Calculated properties

Within PBE electron-phonon scattering with PBE bands corrected to HSE06, in an energy-diffusion equation, a zb-GaN layer (thickness d = 20 µm, doping N = 2 × 10¹⁵ cm⁻³) is found to have an electron drift velocity at breakdown of 1.19 10⁷ cm/s.